First-principles data

tetragonal Sn₂Cu₂Th in P4/nmm, no. 129, (112) slab
functional: PET-MAD, on a structure that it relaxed and DFT didn't
carbon adatom adsorption energy Ead predicted by an ML potential on its own relaxed structure: 2.51 eV

hexagonal SnPt₂Gd in P6₃/mmc, no. 194, (112̄2) slab
functional: PET-MAD, on a structure that it relaxed and DFT didn't
carbon adatom adsorption energy Ead predicted by an ML potential on its own relaxed structure: 2.57 eV
adsorption energy E_ads of CH₃ (structure optimized and energy computed with a machine-learning interatomic potential): -0.42 eV
ΔE_C* − ΔE_CH₃* (ML potential, structure optimized with the same potential): 2.99 eV

tetragonal Bi₂PbPd in P4/nmm, no. 129, (001) slab
functional: learned potential, on a structure that it relaxed and DFT didn't
carbon adatom adsorption energy Ead predicted by an ML potential on its own relaxed structure: 5.12 eV
adsorption energy E_ads of CH₃ (structure optimized and energy computed with a machine-learning interatomic potential): 0.89 eV
ΔE_C* − ΔE_CH₃* (ML potential, structure optimized with the same potential): 4.24 eV

cubic InPt₂Mg in Fm3̄m, no. 225, (110) slab
functional: PET-MAD, on a structure that it relaxed and DFT didn't
carbon adatom adsorption energy Ead predicted by an ML potential on its own relaxed structure: 2.71 eV
adsorption energy E_ads of CH₃ (structure optimized and energy computed with a machine-learning interatomic potential): 0.75 eV
ΔE_C* − ΔE_CH₃* (ML potential, structure optimized with the same potential): 1.97 eV

orthorhombic AgCu₂Mg in Pmmn, no. 59, (001) slab
functional: learned potential, on a structure that it relaxed and DFT didn't
carbon adatom adsorption energy Ead predicted by an ML potential on its own relaxed structure: 3.75 eV
adsorption energy E_ads of CO (structure optimized and energy computed with a machine-learning interatomic potential): -0.18 eV
ΔE_C* − ΔE_CO* (ML potential, structure optimized with the same potential): 3.93 eV

YRhGa in Pnma, (101) surface
functional: PET-MAD, on a structure that it relaxed and DFT didn't
carbon adatom adsorption energy Ead predicted by an ML potential on its own relaxed structure: 2.81 eV
adsorption energy E_ads of CH₃ (structure optimized and energy computed with a machine-learning interatomic potential): 0.12 eV
ΔE_C* − ΔE_CH₃* (ML potential, structure optimized with the same potential): 2.69 eV

SmPdAu2 in Pmmn, (001) surface
functional: learned potential, on a structure that it relaxed and DFT didn't
carbon adatom adsorption energy Ead predicted by an ML potential on its own relaxed structure: 4.52 eV
adsorption energy E_ads of CH₃ (structure optimized and energy computed with a machine-learning interatomic potential): 1.13 eV
ΔE_C* − ΔE_CH₃* (ML potential, structure optimized with the same potential): 3.39 eV

hexagonal BiSnPt₂ in P6̄m2, no. 187, (101̄0) slab
functional: PET-MAD, on a structure that it relaxed and DFT didn't
carbon adatom adsorption energy Ead predicted by an ML potential on its own relaxed structure: 3.90 eV
adsorption energy E_ads of CH₃ (structure optimized and energy computed with a machine-learning interatomic potential): 0.46 eV
ΔE_C* − ΔE_CH₃* (ML potential, structure optimized with the same potential): 3.44 eV

tetragonal Mn₂Sb in P4/nmm, no. 129, (001) slab
functional: PET-MAD, on a structure that it relaxed and DFT didn't
carbon adatom adsorption energy Ead predicted by an ML potential on its own relaxed structure: 2.78 eV
adsorption energy E_ads of CO (structure optimized and energy computed with a machine-learning interatomic potential): -2.18 eV
ΔE_C* − ΔE_CO* (ML potential, structure optimized with the same potential): 4.96 eV